Q: What does harmonic transition-state theory on r2SCAN+rVV10//rev-vdW-DF2 give for the reaction SiCl4* → SiCl3* + Cl* on Si-terminated Mo3Si(110) precovered with 5.9 Si per nm² (1.35 nm² cell) (remark: the same calculation in rev-vdW-DF2 missed its lab check on clean surfaces' barriers)?
A: The decadic logarithm of the forward rate coefficient in s⁻¹ at 200 °C is -0.6, the decadic logarithm of the forward rate coefficient in s⁻¹ at 300 °C is 1.6, the decadic logarithm of the forward rate coefficient in s⁻¹ at 400 °C is 3.2, the log10(k_rev/s⁻¹) at 300 °C, per site at unit coverages is 3.4 and the log10 of the reaction probability per incident gas molecule at 300 °C is -10.7.

Task: estimate the hybrid DFT (HSE06) result for the P-P pair (P_Si–P_Si) in quartz (silica) (P3₂21) (net spin 0 μB at charge +2 and 1 μB at charge +1) (remark: one charge is never the lowest (negative U); the pair isn't bound at some charges; one vibration describes it poorly; from an extrapolated curve; such values missed their lab check).
Answer: S_HR in charge state +1, from the geometry of charge state +2 93

Q: What does optB88-vdW//rev-vdW-DF2 give for *SiH₃N(CH₃)₂ decomposition to *N(CH₃)₂ + *SiH₃ over the Si-terminated (101̄2) facet of TaSi₂ already covered by 15.7 F adatoms per nm² (1.53 nm² cell) (remark: the same calculation in rev-vdW-DF2 missed its lab check on clean surfaces' barriers; the layer has a lower arrangement that the search missed; the barrier may be too high, as the path starts above the reactants' lowest state; the surface itself rearranges; counts from the reactant's rearranged layer; the top may be too high, as its layer is in a higher form than the reactant's; the search may have missed a lower arrangement of the layer; may include a further rebuilding of the surface; only an estimate, as no saddle converged)?
A: The E_TS − E(gas-phase reactant) is 1.07 eV.

Q: What does hybrid DFT (HSE06) give for the La-vacancy pair (La_Hf–V_O) in ferroelectric orthorhombic hafnium oxide (charge 0, spin 1/2, on the O site with 3 Hf at a mean 2.10 Å, about C1 symmetry, nucleus: Hf with 6 O at 2.03 to 2.21 Å, 3.57 Å from the atom with the most spin) (remark: hardly checked against measurements for such a metal; the electron may be partly the host's own; the orbital term is left out, and may be large; the isotropic part lacks core polarization)?
A: The ¹⁷⁷Hf HFC principal value A_ii (lowest in magnitude) is 61.1 MHz, the intermediate-magnitude principal value of the ¹⁷⁷Hf hyperfine tensor is 63.8 MHz and the ¹⁷⁷Hf principal hyperfine coupling constant (largest in magnitude) is 91.1 MHz.